One impact of a neutral 25 eV Kr atom on surface-fluorinated monoclinic HfO2(-111) (F areal density 18.3 nm⁻²) (normal incidence, aim point 0.1 Å from the highest-lying Hf, line–atom distances 0.54 Å (F, 1.8 Å above top) and 0.10 Å (Hf, at top), 0 K slab) was studied in DFT (r2SCAN) (remark: not checked against measurements; one trajectory, not a mean), where its reaction energy for initial slab + free projectile → relaxed slab + outgoing species at rest equals 1.25 eV. Within r2SCAN ΔSCF on r2SCAN+rVV10 geometries, an O atom (in HOZn; bonded to H and Zn; accepting an H bond from O) of the adsorbed product of the step O-ZnEt* + H2O → O-Zn(OH)* + C2H6 (earlier: ZnEt2 binds at O-H and loses Et as C2H6) on hydroxylated rutile SnO2(110) with 4.7 terminal and 4.7 bridging OH per nm² (coverage 0.78 × 10¹⁴ cm⁻²) (remark: its lab check passed, but had no case like this; the product may have lower forms) is found to have an O 1s binding energy (referenced to the vacuum level of the adsorbate-free surface, calibrated to one measured line) of 536.28 eV, a ΔE_B(O 1s) relative to the substrate line of 0.28 eV, an initial-state term of ΔE_B(O 1s) relative to the substrate line of -1.20 eV and a final-state component of the O 1s CLS (referenced to the substrate line) of 1.48 eV. Within LAK with a full core hole on r2SCAN geometries, an O atom (neighbours Zn at 1.92 Å (which has 3 O), In at 2.06 Å (6 O), In at 2.09 Å (4 O); 2.63 Å from the defect) at an O vacancy (charge +2; the missing O was bonded to 3 In; nearest metals In at 2.4 Å, In at 2.5 Å, Zn at 2.8 Å, In at 3.2 Å and In at 3.4 Å) in amorphous indium-zinc oxide (2:1 In:Zn) (1 eV line broadening, absolute energy scale set by the measured peak of ZnO) (remark: not checked against measurements; a learned potential made the glass) is found to have a σ_peak (O K-edge absorption, 1st of 3 peaks) of 0.94 Mb, an absolute height of the 2nd of 3 peaks in the oxygen K-edge absorption spectrum of 0.62 Mb and an O K-edge NEXAFS cross section at the 3rd of 3 maxima of 0.54 Mb. A surface Co atom (bonded to 9 Co, and to Cl of the adsorbate; 0.1 Å above the adsorbate-free surface's top heavy atom; one of 4 alike) beside reacted WOCl4 (split into Cl3OW (on Co) and Cl (on Co)) on pristine cobalt (0001) substrate (coverage 1.19 × 10¹⁴ cm⁻²) was studied in r2SCAN on r2SCAN+rVV10 geometries (remark: other products may be lower), where its ground-state partial charge on Co from Bader analysis equals 0.13 e, its Co Bader charge (core-hole state, incl. hole charge) equals 0.00 e, its m_spin at the Co site (ground state) equals 1.85 μB, its local spin moment of Co in the presence of the core hole equals 0.53 μB and its max–min spread in initial-state Co 2p3/2 chemical shifts among like atoms equals 0.06 eV. NH3* → NH2* + H* on Ir(111) with 1.9 hfac ligands per nm² preadsorbed (1.61 nm² cell, hfac: hexafluoroacetylacetonate) was studied in optB88-vdW//rev-vdW-DF2 (remark: the same calculation in rev-vdW-DF2 missed its lab check on clean surfaces' barriers), where its activation energy from the adsorbed reactant equals 1.61 eV. Within r2SCAN+rVV10, the reaction Zr* + 4 F* + 3 Hhfac(g) → Zr vacancy + ZrF(hfac)3(g) + 3 HF(g) at a top Zr atom (originally bonded to 6 F; already out on the surface, 6.4 Å from its lattice site) on fluorinated monoclinic ZrO2(-111), with 18.0 F per nm² (in a rebuilt form of the surface, 1.33 nm² cell) (remark: this method missed its lab check on which materials etch; the surface has many rebuilt forms, and lower ones may exist; the surface is metastable, as it has a lower form) is found to have an overall reaction energy per removed atom of 2.02 eV. Within hybrid DFT (HSE06), the (V_O–La_Hf) defect complex in hafnon (HfSiO4) (charge -2, spin 1/2, about Cs symmetry, nucleus: Hf with 7 O at 2.10 to 2.28 Å, with the most spin) (remark: hardly checked against measurements for such a metal; the orbital term is left out, and may be large; the isotropic part lacks core polarization) is found to have a ¹⁷⁷Hf Fermi contact hyperfine interaction of 167 MHz and an axial part (A∥ − A_iso)/2 of the ¹⁷⁷Hf hyperfine tensor of 13.8 MHz. Ni substituting for Ga at the P core of the Lomer edge dislocation in cubic GaP in No. 216 (Burgers vector 1/2⟨110⟩, line along ⟨110⟩, glide plane (001), core structure: 5/7 ring, one defect per 15.4 Å of line) was studied in DFT (r2SCAN) (remark: this method missed its lab check in Si; may be much too strong, as the cell's other dislocations add to the shear; includes the potential of a charged line, which depends on the cell; the crystal between the cell's cores is strongly sheared), where its defect–dislocation interaction energy at defect charge q = -1, with attraction counted as positive equals 0.84 eV and its defect–dislocation interaction energy at defect charge q = -2, with attraction counted as positive equals 1.30 eV. the gas-phase dissociation NbCl5(NCMe)⁻ (in loosely held pieces) → NbCl5⁻ + MeCN (NCMe: acetonitrile) was studied in ωB97M-V//ωB97X-D3(BJ) (remark: not checked against measurements; the ion may have a lower form), where its dissociation energy D_0 equals 0.43 eV. the gas-phase dissociative electron attachment e⁻ + CoCp(CO)(SMe2) → Co(CO)(SMe2) + Cp⁻ was studied in PBE0-D3(BJ)//ωB97X-D3(BJ) (remark: not checked against measurements; the double hybrid and the other functionals disagree; a ground state's spin is unsure), where its thermochemical reaction threshold ΔE(0 K) equals 1.30 eV. A Si_Bi center in ferroelectric SrBi2Ta2O9 (under the most favourable growth conditions for the dopant, Δμ_Si = -4.79 eV and Δμ_Bi = 0 eV relative to the elemental phases) was studied in r2SCAN with HSE06 band edges (remark: not checked against measurements), where its defect formation energy at the valence band maximum (q = +1) equals -0.57 eV and its defect formation energy at mid-gap equals 1.31 eV. an added rhodium atom in amorphous SiO2 of low density (defect charge -1, E_F at mid-gap, mean over cells (lowest-energy site in each)) was studied in DD-PBE0 on r2SCAN geometries (remark: not checked against measurements; the glass is a bond-switching model), where its E_sol vs. isolated Rh atom equals 2.32 eV.